Simulation summary

PBE0-D3(BJ)//ωB97X-D3(BJ) predicts that the XeF2 + F⁻ channel of DEA to gaseous XeF3 (remark: not checked against measurements) has a thermochemical threshold energy at 0 K of -2.93 eV. CCSD(T)//ωB97X-D3(BJ) predicts that the gas-phase reaction e + SnClBr3 → SnClBr2 + Br⁺ + 2e (remark: not checked against measurements) has a thermochemical threshold energy at 0 K of 14.67 eV. B2GP-PLYP-D3(BJ)//ωB97X-D3(BJ) gives the gas-phase dissociative electron attachment e⁻ + SiH(OMe) → Si(OMe)⁻ + H (remark: not checked against measurements) a thermochemical threshold energy at 0 K of 2.69 eV. CCSD(T)//ωB97X-D3(BJ) gives ion-pair production in the gas phase (e + MoF(NH2) → MoF⁺ + NH2⁻ + e) (remark: not checked against measurements) a thermochemical threshold energy at 0 K of 10.85 eV. r2SCAN-D4//ωB97X-D3(BJ) gives Os–O bond cleavage on electron attachment to gas-phase OsO giving O⁻ and neutral Os (remark: not checked against measurements; a ground state's spin is unsure; lacks the spin-orbit correction) a thermochemical threshold energy at 0 K of 4.11 eV. CCSD(T)//ωB97X-D3(BJ) gives the NiCl(C2H4) + Cl⁻ channel of DEA to gaseous NiCl2(C2H4) (remark: not checked against measurements) a thermochemical threshold energy at 0 K of -1.02 eV. B2GP-PLYP-D3(BJ)//ωB97X-D3(BJ) predicts that the gas-phase dissociative electron attachment e⁻ + FeCpEt(CO) → FeEt(CO)⁻ + Cp (remark: not checked against measurements; the double hybrid and the other functionals disagree; a ground state's spin is unsure) has a thermochemical threshold energy at 0 K of 3.28 eV. CCSD(T)//ωB97X-D3(BJ) gives the gas-phase dissociative electron attachment e⁻ + ZrCl3(SMe) → ZrCl3 + SMe⁻ (remark: not checked against measurements) a thermochemical threshold energy at 0 K of 1.80 eV. ωB97M-V//ωB97X-D3(BJ) predicts that the H⁻ + RuH(CO)2⁺ ion-pair channel of gas-phase RuH2(CO)2 under electron impact (remark: not checked against measurements) has a thermochemical threshold energy at 0 K of 9.48 eV. CCSD(T)//ωB97X-D3(BJ) gives the H⁻ + HCNH channel in DEA to gaseous CH2=NH (parent molecule: methanimine) (remark: not checked against measurements) a thermochemical threshold energy at 0 K of 3.34 eV. PBE0-D3(BJ)//ωB97X-D3(BJ) predicts that the gas-phase dissociative electron attachment e⁻ + Al(SiMe3)Cl → Al(SiMe3)⁻ + Cl (remark: not checked against measurements) has a thermochemical threshold energy at 0 K of 3.48 eV. r2SCAN-D4//ωB97X-D3(BJ) gives the gas-phase ion-pair formation e⁻ + C2H3 → CH2⁺ + CH⁻ + e⁻ (parent molecule: vinyl radical) (remark: not checked against measurements) a thermochemical threshold energy at 0 K of 16.19 eV. B2GP-PLYP-D3(BJ)//ωB97X-D3(BJ) gives Pb–S bond cleavage on electron attachment to gas-phase PbS giving S⁻ and neutral Pb (remark: not checked against measurements; an atom's spin-orbit lowering may be too small) a thermochemical threshold energy at 0 K of 1.88 eV. ωB97M-V//ωB97X-D3(BJ) gives the gas-phase dissociative ionization e⁻ + AsH2Br → AsHBr + H⁺ + 2 e⁻ (remark: not checked against measurements) a thermochemical threshold energy at 0 K of 16.36 eV. PBE0-D3(BJ)//ωB97X-D3(BJ) gives the Cl-loss channel forming SbCl(NCO)⁻ in DEA to gaseous SbCl2(NCO) (remark: not checked against measurements) a thermochemical threshold energy at 0 K of 1.49 eV. PBE0-D3(BJ)//ωB97X-D3(BJ) gives the gas-phase dipolar dissociation e⁻ + Co(CO)2(NO)(NH3) → Co(CO)2(NO)⁻ + NH3⁺ + e⁻ (remark: not checked against measurements) a thermochemical threshold energy at 0 K of 9.22 eV. r2SCAN-D4//ωB97X-D3(BJ) gives the gas-phase dissociative electron attachment e⁻ + SiCpMe → SiCp⁻ (rearranged) + CH3 (remark: not checked against measurements; a ground state's spin is unsure) a thermochemical threshold energy at 0 K of 2.08 eV. B2GP-PLYP-D3(BJ)//ωB97X-D3(BJ) predicts that the gas-phase dissociative ionization e⁻ + GaH2(NMe2) → GaH(NMe2)⁺ + H + 2 e⁻ (remark: not checked against measurements) has a thermochemical threshold energy at 0 K of 9.91 eV. B2GP-PLYP-D3(BJ)//ωB97X-D3(BJ) predicts that the gas-phase dissociative electron attachment e⁻ + GeH3(NHMe) → GeH3 + NHMe⁻ (remark: not checked against measurements) has a thermochemical threshold energy at 0 K of 2.93 eV. PBE0-D3(BJ)//ωB97X-D3(BJ) gives the gas-phase ion-pair formation e⁻ + YH(vinyl)2 → YH(vinyl)⁺ + C2H3⁻ + e⁻ (remark: not checked against measurements) a thermochemical threshold energy at 0 K of 8.57 eV. ωB97M-V//ωB97X-D3(BJ) gives e + SiCl(NCO) → Cl + Si(NCO)+ + 2e (dissociative ionization, gas phase) (remark: not checked against measurements) a thermochemical threshold energy at 0 K of 11.25 eV. r2SCAN-D4//ωB97X-D3(BJ) predicts that the F⁻ + YCl2⁺ ion-pair channel of gas-phase YFCl2 under electron impact (remark: not checked against measurements) has a thermochemical threshold energy at 0 K of 10.02 eV. ωB97M-V//ωB97X-D3(BJ) predicts that the gas-phase ion-pair formation e⁻ + AcOtBu → tBu⁺ + OAc⁻ + e⁻ (parent molecule: tert-butyl acetate) (remark: not checked against measurements) has a thermochemical threshold energy at 0 K of 7.18 eV. PBE0-D3(BJ)//ωB97X-D3(BJ) gives the gas-phase dissociative electron attachment e⁻ + SnH3(OSiMe3) → SnH3⁻ + OSiMe3 (remark: not checked against measurements) a thermochemical threshold energy at 0 K of 2.04 eV.